compound & space group & system & functional & remark & result \\
\hline
amorphous multicomponent oxide with In, Ga and Zn cations in a mole ratio of 2:3:1 & - & Ga atom (neighbours O at 1.85, 1.86 and 1.87 Å; H at 1.62 Å; nearest metal Ga at 3.05 Å; 1.62 Å from the defect) at an O vacancy holding one H (charge +1; as H on metal; the missing O was bonded to 2 In and 2 Ga; nearest metals Ga at 1.9 Å, Ga at 2.2 Å, In at 2.4 Å, In at 2.4 Å and Zn at 3.5 Å) & r2SCAN ΔSCF & not checked against measurements; a learned potential made the glass; without the cell's charged background, about 0.2 eV higher per unit of positive charge & Ga 2p chemical shift in binding energy, referenced to the average of all Ga sites in the defect-free film 0.67 eV \\
interfacial Cr in the Cu(111)/N-TaN(0001) coincidence interface (N-terminated TaN, WC structure type) & - & solute coverage 1 atom per 0.66 nm², 4:3 coincidence cell, 30° rotation, TaN strained -0.6% and -0.6% & RPBE & the same calculation in r2SCAN missed its lab check; an idealized interface, with no sites tried inside the TaN; the two sides sheared, so it depends on the coverage; the fracture surfaces are metastable & Rice-Wang ΔW$_{sep}$ per solute, solute retained on the cleaved Cu surface (< 0 embrittling) 1.43 eV \\
beta-Si$_3$N$_4$ (0001) (clean surface) & - & Cl atom (bonded to Cl, and to Si of the surface) of intact adsorbed Cl2, surface concentration Γ = 0.67 nm⁻² & PBEsol ΔSCF on r2SCAN+rVV10 geometries & its lab check passed, but had no case like this; the surface is metastable, as it has a lower form; at best metastable, as a reacted form is lower; less sure, as electrons probably drifted into a level that the hole pulls down & Cl 2p3/2 core-level binding energy (CLBE, from the surface's pre-adsorption vacuum level, aligned to one measured peak) 206.55 eV \\
silicon-rich hydrogenated amorphous silicon nitride (SiN:H) with 13% H (modelled as Si52N56H16) & - & reaction Si-Si + NH3 → Si-NH2 + H-Si of one molecule with one Si-Si bond, at one 2.36 Å bond picked as typical, with the attacked Si bonded to 1 H, 2 N and 1 Si, and the leaving Si to 3 N and 1 Si at angles of 104°, 107° and 116° to the bond & r2SCAN+rVV10 & the glass is a bond-switching model & ZPE correction to the energy of the unreacted molecule next to the bond (relative to the free gas and bare glass) 0.15 eV; transition-state ΔZPE with respect to the free molecule and the bare glass -0.01 eV; ZPE correction to ΔE$_{rxn}$ (relative to the separated gas molecule and glass) 0.06 eV \\
bare Cu(111) & - & C atom (bonded to 3 H and C; one of 4 alike) of intact adsorbed Hf(NEtMe)4, coverage 0.67 per nm² & r2SCAN ΔSCF on r2SCAN+rVV10 geometries & not checked against measurements & initial-state part of the C 1s shift (relative to C bonded to 3 H and C in gaseous Hf(NEtMe)4, after adding the adsorbate-free surface's work function) 1.34 eV \\
encounter complex for gas-phase conversion of HfH$_3$F and BH$_3$ into HfH$_4$ and BH$_2$F by ligand exchange & - & spin multiplicity 1 & ωB97X-D3(BJ) & - & Mayer bond order (MBO) of the additional H–B bond linking the reactants 0.67; total Hirshfeld charge of the reactant 1 fragment 0.14 e \\
CCCHCC adsorbed on Al/Co-terminated CoAl(110) precovered with 3.3 I per nm² & - & 0.91 nm² cell & r2SCAN+rVV10//rev-vdW-DF2 & the same calculation in rev-vdW-DF2 missed its lab check on clean surfaces; the slab's lower magnetic state isn't used & ΔE$_{form}$ (ref. CH$_4$(g) and H$_2$(g)) 8.51 eV; change in adsorption energy relative to the clean surface (positive = weaker binding) 1.02 eV \\
(101)-oriented α-cristobalite SiO$_2$ with a single-silanol surface concentration of 4.9 × 10¹⁴ cm⁻² & - & O atom (in C7H17HfN2O2; bonded to C and Hf; one of 2 alike) of the adsorbed product of the step O-Hf(NEtMe)3* + HCOOH → O-Hf(NEtMe)2(O2CH)* + HNEtMe (earlier: Hf(NEtMe)4 binds at O-H and loses NEtMe as HNEtMe), surface concentration Γ = 0.61 nm⁻² & HSE06 ΔSCF on r2SCAN+rVV10 geometries & its lab check passed, but had no case like this; the product may have lower forms; less sure, as electrons probably drifted into a level that the hole pulls down & O 1s core-level binding energy (CLBE, from the surface's pre-adsorption vacuum level, aligned to one measured peak) 538.52 eV; binding energy offset of the oxygen 1s photoemission peak from the substrate's own peak 0.57 eV \\
3C-SiC & F-43m & P on Si's site next to a vacancy of Si, 3C polytype, charge -1, Cs symmetry, local vibrational mode: the 2nd highest of 3, mostly of atoms other than the defect's P, in a phonon gap & HSE06 at r2SCAN's lattice & its lab check passed, but had no case like this & ω$_{harm}$ 728 cm^-1 \\
TaN & P-62m & Cu migration by the interstitial mechanism & RPBE on r2SCAN geometries & not checked against measurements; may not be converged with the cell's size & dissolution energy of Cu at the rate-limiting saddle point (reference: bulk copper) 8.94 eV \\
amorphous ternary oxide containing indium and zinc in a mole ratio of 1 to 1 & - & In atom (neighbours O at 2.06, 2.07, 2.16, 2.23 and 2.31 Å; nearest metal Zn at 3.20 Å; 3.67 Å from the defect) at an O vacancy (charge +2; the missing O was bonded to 2 In and 2 Zn; nearest metals Zn at 2.1 Å, Zn at 2.2 Å, In at 2.3 Å, In at 2.8 Å and In at 3.3 Å) & r2SCAN ΔSCF & not checked against measurements; a learned potential made the glass; without the cell's charged background, about 0.2 eV higher per unit of positive charge & In 3d chemical shift in binding energy, referenced to the average of all In sites in the defect-free film 0.58 eV \\
LiF(100) & - & ligand transfer F* + HBr → Br* + HF, which hands Br to a top Li atom (originally bonded to 5 F), 1.18 nm² cell & transition-state theory on RPBE//r2SCAN+rVV10 & r2SCAN+rVV10 missed its lab check on barriers; a lower path may exist; the saddle may be that of another motion & log10 of the rate per empty site in s⁻¹ for gas-phase reactant at 1 Torr crossing the barrier at 150 °C -5.5; log10 of the rate per empty site in s⁻¹ for gas-phase reactant at 1 Torr crossing the barrier at 250 °C -3.9; log10 of the rate per empty site in s⁻¹ for gas-phase reactant at 1 Torr crossing the barrier at 350 °C -2.8 \\
initially clean Si(100)-p(2×2) (asymmetric dimers) with 5.1 H/nm² added & - & recoil ejection of H from the surface, PKA: outermost H with 1 H–Si bond to the surface, E$_{PKA}$ = 3.707 eV, direction: outward normal, cell: 1.18 nm², temperature: 0 K, one trajectory & r2SCAN molecular dynamics & - & strongest attractive force pulling the hydrogen atom back towards the surface 2.89 eV/Å; upward displacement of the H atom at maximum force 0.53 Å; θ$_{exit}$ (from the surface normal, as the H comes clear) 27 degrees; in-plane E$_k$ of the H recoil as it escapes the surface 0.05 eV; E$_{kin}$ of the slab at the instant the ejected H clears the surface 0.03 eV; largest slab-atom displacement at the moment the ejected H comes clear 0.08 Å \\
Ca/Nb co-substituted Pca2₁ HfO$_2$ (Ca on 6.25% of cation sites, Nb on 12.5% of cation sites) & - & σ = 0, Hf$_{26}$Nb$_4$Ca$_2$O$_{64}$ SQS (one configuration), homogeneous P reversal through Pbcm, O anions traversing the metal planes & PBEsol & not checked against measurements & ΔE$_{sw}$ (switching barrier) 146.6 meV per formula unit; energy of the switched state referenced to the as-built state, dopants staying on the same sites 2.5 meV per formula unit; spontaneous polarisation along c, taken as half the switched charge 69.2 μC/cm² \\
splitting of adsorbed CN into C and N adatoms on Ni/Si-terminated NiSi(111) & - & - & harmonic transition-state theory on RPBE//rev-vdW-DF2 & - & log10 k$_{fwd}$ (s⁻¹) at 200 °C -2.6; log10 k$_{fwd}$ (s⁻¹) at 300 °C 0.2; log10 k$_{fwd}$ (s⁻¹) at 400 °C 2.1 \\
(0001) face of alpha-phase Al$_2$O$_3$, hydroxylated to 5.1 terminally bound and 5.1 bridge-bonded OH per nm² & - & B atom (in BCl2; bonded to 2 Cl, and to 2 O of the surface) of reacted BCl3 (split into BCl2 (on O) and Cl (on Al)), surface concentration Γ = 0.73 nm⁻² & HSE06 ΔSCF on r2SCAN+rVV10 geometries & its lab check passed, but had no case like this; other products may be lower & B 1s core-level binding energy (CLBE, from the surface's pre-adsorption vacuum level, aligned to one measured peak) 198.75 eV \\
interstitial O near the interface of Al2O3 on cation-terminated In0.5Ga0.5As(001) & - & 0.7 Å into the In0.5Ga0.5As from interface 2, the lower cation-terminated (001) face of In0.5Ga0.5As against Al2O3, bonded to 1 Al + 1 Ga + 1 In at charge 0, bonded to 1 Al + 1 Ga at charge -2 & HISS & one site in one model; a metastable level in HSE06; the defect moves or rebonds away from this site; not converged with the cell's size; the same calculation in HSE06 missed its lab check & (-1/-2) charge transition level above the VBM of In$_{0.5}$Ga$_{0.5}$As 0.27 eV \\
NbOI₂-type ZrOI₂ monolayer & - & optimized after seeding polar displacements & LDA & the same calculation in r2SCAN+rVV10 missed its lab check; it has no polar well & metal-site polar displacement along the M–O chains 0.000 Å \\
O interstitial defect in the vicinity of the orthorhombic Hf$_{0.5}$Zr$_{0.5}$O$_2$(100)/a-SiO$_2$ interface & - & 3.0 Å into the orthorhombic Hf0.5Zr0.5O2 from interface 2, bonded to 1 Hf + 2 Zr at charge +1, bonded to 1 Hf + 2 Zr at charge -2 & HSE06 & one site in one model; the defect moves or rebonds away from this site; its depth differs with its charge & total spin magnetisation in charge state -1 1 μ_B; nearest-neighbour distance of the O atom (O–Zr), q = -1 1.995 Å; net atomic charge on the O atom from IAO population analysis, charge state -1 -0.78 e; Hirshfeld spin population of the most spin-polarized atom, O, charge state -1 0.60 μ_B \\
protolytic ligand substitution of ReCl₅(g) with (CH₃)₂NNH₂(g) that produces Re(CH₃N(CH₃)NH)Cl₄(g) and releases HCl(g) & - & - & r2SCAN-D4//ωB97X-D3(BJ) & the same calculation in ωB97M-V missed its lab check on transition metals' reaction enthalpies; strong spin-orbit coupling is left out & reaction enthalpy ΔH$_r$ (298 K) -71.7 kJ/mol \\
diffusion of the Si self-interstitial along the coincidence interface of Si-terminated NiSi2(111) with Ti-terminated TiN(111) & - & matched at 7:12 surface cells, rotated by 10.9°, TiN strained by -2.8% and -2.8% & RPBE & the same calculation in r2SCAN missed its lab check; an idealized interface; the defect's lowest form includes an antisite, and might come apart & E$_{segr}$ vs the same defect in bulk NiSi$_2$ (<0 = bound) -2.87 eV \\
amorphous In-Ga-Zn oxide (In:Ga:Zn = 5:1:3) & - & O atom (bonded to 3 In and 1 Zn; 3.86 Å from the defect) at an O vacancy holding two H (charge +2; as one H on metal and a hydroxyl; the missing O was bonded to 2 In, 1 Ga and 1 Zn; nearest metals In at 2.2 Å, Zn at 2.2 Å, In at 2.3 Å, Ga at 2.3 Å and In at 3.4 Å) & r2SCAN & not checked against measurements; a learned potential made the glass; without the cell's charged background, about 0.2 eV higher per unit of positive charge; with the core hole its sign may differ & initial-state O 1s core-level binding energy shift relative to the O average in the defect-free film 0.12 eV; initial-state O 1s core-level shift (CLS) from the same atom's binding energy in the pristine structure 0.12 eV \\
AlSb (space group F-43m) doped with 5.4×10²⁰ cm⁻³ Be occupying 3.12% of the Al sublattice & - & periodically arranged neutral impurities, cell dimensions from r2SCAN+rVV10 for the undoped crystal, no spin-orbit interaction & TASK on r2SCAN geometries & not checked against measurements & number of free holes contributed by each dopant atom 1 \\
MoHF$_4$ + H → MoF$_4$ + H$_2$ reaction with all species adsorbed on Mo(110) & - & - & harmonic transition-state theory on r2SCAN+rVV10//rev-vdW-DF2 & the same calculation in rev-vdW-DF2 missed its lab check on barriers; only an estimate, as no saddle converged & base-10 logarithm of the per-site forward rate constant in s⁻¹ at 200 °C and unit coverages 6.5; base-10 logarithm of the per-site forward rate constant in s⁻¹ at 300 °C and unit coverages 7.6; base-10 logarithm of the per-site forward rate constant in s⁻¹ at 400 °C and unit coverages 8.4; common logarithm of the rate constant of the back reaction in s⁻¹ per site, at 300 °C and unit coverages 11.4 \\
monoclinic HfO$_2$ & - & Ba-H pair (Ba$_\text{Hf}$–H$_\text{i}$), charge -1, atom: Ba with 7 O at 2.35 to 2.62 Å and 1 H at 2.84 Å, part of the defect & r2SCAN & - & ground-state partial charge on barium from Bader analysis 1.57 e \\
NiAl intermetallic & Pm$\bar{3}$m, no. 221 & vacancy-mediated Ru diffusion, from substitutional Ru on the Al sublattice plus an Al vacancy, the most stable pair having Ru on an Ni site & optB86b-vdW on r2SCAN geometries & not checked against measurements; a lower, disordered structure isn't counted & solute–vacancy binding energy (positive = attractive) 0.36 eV \\
amorphous organosilica (SiCOH) with a quarter of its siloxane linkages replaced by Si-CH$_2$-Si (represented by Si$_{32}$C$_{16}$O$_{48}$H$_{32}$) & - & reaction Si-O + H2S → Si-SH + H-O of one molecule with one Si-O bond, lowest obtained in a survey of bonds of the same type & rev-vdW-DF2 on r2SCAN+rVV10 geometries & barely checked against measurements; the glass is a bond-switching model; probably about 0.2 eV too low, to judge by coupled cluster on molecules & TS energy (relative to the isolated molecule and bare glass) 1.30 eV \\
the reaction Hf(NH2)Cl4* → Hf(HCl)(NH)Cl3* on Hf/N-terminated HfN(100) & - & - & harmonic transition-state theory on rev-vdW-DF2 & this method missed its lab check on barriers; no saddle was found on the path & log10 k$_{fwd}$ (s⁻¹) at 200 °C -3.6; log10 k$_{fwd}$ (s⁻¹) at 300 °C -0.4; log10 k$_{fwd}$ (s⁻¹) at 400 °C 1.9 \\
reaction SiH3Cl* → SiH3* + Cl* on Si-terminated CoSi2(111) precovered with 2.7 Me-amd per nm² & - & 1.49 nm² cell, Me-amd: N,N'-dimethylacetamidinate & rev-vdW-DF2 & this method missed its lab check on clean surfaces' barriers; the layer has a lower arrangement that the search missed; the saddle is mainly another motion than the bond's breaking; the clean surface's cell may differ in width; it binds differently on the clean surface & transition-state energy relative to that on the clean surface, both referenced to the gas phase -0.23 eV \\
Al(C$_2$H$_5$)$_3$_ad on the Al$_3$Sc(111) facet terminated by both Al and Sc and already bearing Br adatoms at an areal density of 6.9 nm⁻² & - & 1.16 nm² of surface per periodic cell & optB88-vdW//rev-vdW-DF2 & the same calculation in rev-vdW-DF2 missed its lab check on clean surfaces; it binds differently on the clean surface & change in adsorption energy relative to the clean surface (positive = weaker binding) 0.67 eV \\
Ni_i in amorphous MgSiO$_3$ & - & defect charge +3, E$_F$ at mid-gap, mean over cells (lowest-energy site in each) & HSE06 on r2SCAN geometries & not checked against measurements; a learned potential made the glass; charge or spin leaves the guest in some cells; the glass settled further in some cells & solution energy relative to a free Ni atom 0.35 eV \\
Tl-substituted Si$_3$Ge (P-4m2, 4.17% of the Si sublattice, dopant concentration 1.5×10²¹ cm⁻³) & - & ordered alloy, periodic neutral dopants, 2Si+2Ge neighbor site, undoped r2SCAN lattice parameters, site sym. mm2, w/o SOC & r2SCAN & not checked against measurements; another form is close in energy, and other methods may prefer it & Fermi level position below the valence band maximum of the undoped host at the same hole concentration with a jellium background 0.428 eV \\